Calculated properties

Compound	Case	Theory	Remark	Result
unsupported 6-cation-layer slab model of the rutile (P42/mnm) TiO<sub>2</sub> (100) surface	under -2% biaxial strain, clean surfaces	r2SCAN+rVV10	not checked against measurements; the k-mesh can miss a band edge	average ionization potential of the two surfaces 8.05 eV; mean of the top- and bottom-surface EAs 5.41 eV; computed band gap (counting any surface states) 2.65 eV
the transition state of the gas-phase protolysis Pt(MeCp)(CH3)3 + HI → Pt(MeCp)(CH3)2I + CH4	singlet path, step 1 of 2	ωB97X-D3(BJ)	-	r(Pt–C) of the scissile bond 2.23 Å; Pt–C Mayer BO (bond cleaved in the reaction) 0.63; r(H–I) of the scissile bond 2.15 Å; H–I Mayer BO (bond cleaved in the reaction) 0.46; Pt–I distance (bond formed in the reaction) 3.69 Å; Mayer bond order of the Pt–I bond formed in the reaction 0.08
zincblende AlN doped with O on 12.5% of anion sites and compensated by vacancies on 4.17% of cation sites	Al<sub>46</sub>N<sub>42</sub>O<sub>6</sub> supercell, cell shape and volume relaxed to zero stress	HSE06 on r2SCAN+rVV10 geometries	this method missed its lab check	computed band gap (counting any defect levels) 3.49 eV
a free-standing (011) film of 8 cation layers cut from monoclinic (P21/c) ZrO2	with 3 × (O replaced by NH) on each face per 38 Å² cell	one-shot HSE06 on r2SCAN+rVV10 orbitals and geometries	not checked against measurements; sensitive to the arrangement of H	ionization potential change ΔI compared with the bare slab (bulk valence band top to vacuum level, both faces averaged) -0.63 eV